Computed values

When an O atom (bonded to 1 Ga and 3 Zn; 3.59 Å from the defect) at interstitial H (charge -1; as a hydroxyl; nearest metals Zn at 2.4 Å, Ga at 2.4 Å, Zn at 2.5 Å, Zn at 2.7 Å and Zn at 2.7 Å) in amorphous gallium zinc oxide with an atomic Ga:Zn ratio of 1:5 is calculated with HSE06 on r²SCAN geometries (remark: such values missed their lab check; a learned potential made the glass; metals trap two of the electrons, and in HSE06 such forms are almost never as stable as charge +1; includes a lasting rearrangement of the glass), the C_Q (e²qQ/h) of ¹⁷O is -3.96 MHz.